MoO2Br2* dissociation into MoO2Br* and Br* on Si-terminated Mo3Si(110) with 11.8 preadsorbed O atoms per nm², A = 1.35 nm² by optB88-vdW//rev-vdW-DF2 (remark: the same calculation in rev-vdW-DF2 missed its lab check on clean surfaces' barriers; the layer has a lower arrangement that the search missed; the saddle has no imaginary mode on a rigid slab; the surface itself rearranges; the layer rearranges into a higher form than its reference, and a lower one may exist) -> energy of the transition state less that on the clean surface, both relative to the gas 0.85 eV
reaction Mo(CH2CHCH2)Cp(CO)2* → Mo(CH2CHCH2)(CO)2* + (Cp)* on Mo(321) precovered with 1.8 (Cp) per nm², A = 1.67 nm² by optB88-vdW//rev-vdW-DF2 (remark: the same calculation in rev-vdW-DF2 missed its lab check on clean surfaces' barriers; the barrier may be far too high, as the path may not begin at the reactant's lowest pose; a lower path, on which other bonds change too, may exist; the clean surface was searched harder than the layer; only an estimate, as no saddle converged) -> energy of the transition state less that on the clean surface, both relative to the gas 4.58 eV
reaction Ir(EtCp)(chd)* → Ir(cyclo[CH2CHCHCHCHCH])(EtCp)* + H* on Ir(211) precovered with 7.7 CO per nm², 1.82 nm² cell, chd: 1,3-cyclohexadiene by r²SCAN+rVV10//rev-vdW-DF2 (remark: the same calculation in rev-vdW-DF2 missed its lab check on clean surfaces' barriers; the clean surface's value is doubtful) -> energy of the transition state less that on the clean surface, both relative to the gas 2.80 eV
reaction Ru(acac)3* + O* → Ru(CH3C(O)CHC(CH2)O)(acac)2* + OH* on Ru(0001) precovered with 5.0 O per nm², 1.59 nm² cell, acac: acetylacetonate by rev-vdW-DF2 (remark: this method missed its lab check on clean surfaces' barriers; the clean surface's cell may differ in width) -> energy of the transition state less that on the clean surface, both relative to the gas 0.92 eV
reaction Rh(C2H4)2(acac)* → Rh(C2H4)(acac)* + C2H4* on Rh(211) precovered with 7.9 NH per nm², 1.78 nm² cell, acac: acetylacetonate by RPBE//rev-vdW-DF2 (remark: a lower path, on which other bonds change too, may exist; it binds differently on the clean surface) -> energy of the transition state less that on the clean surface, both relative to the gas 1.90 eV
reaction Ni(Me-amd)2* → Ni(Me-amd)* + Me-amd* on Al/Ni-terminated NiAl(110) precovered with 1.8 CH3CH(CH2)CH3 per nm², 1.64 nm² cell, Me-amd: N,N'-dimethylacetamidinate by r²SCAN+rVV10//rev-vdW-DF2 (remark: the same calculation in rev-vdW-DF2 missed its lab check on clean surfaces' barriers; it binds differently on the clean surface) -> energy of the transition state less that on the clean surface, both relative to the gas 0.53 eV
reaction SiHCl3* → SiHCl2* + Cl* on Si-terminated NbSi2(10-12) precovered with 9.1 Cl per nm², A = 1.53 nm² by r²SCAN+rVV10//rev-vdW-DF2 (remark: the same calculation in rev-vdW-DF2 missed its lab check on clean surfaces' barriers; the layer has a lower arrangement that the search missed; the surface itself rearranges; counts from the reactant's rearranged layer; the top may be too high, as its layer is in a higher form than the reactant's; the search may have missed a lower arrangement of the layer; may include a further rebuilding of the surface; the clean surface's value is doubtful; it binds differently on the clean surface) -> energy of the transition state less that on the clean surface, both relative to the gas 2.21 eV
Ta(CH3)3Cl2* → Ta(CH3)3Cl* + Cl* on TaSi2(10-12), Si-terminated, 3.9 N(CH3)2 nm⁻² precoverage, A = 1.53 nm² by RPBE//rev-vdW-DF2 (remark: it binds differently on the clean surface) -> energy of the transition state less that on the clean surface, both relative to the gas 1.46 eV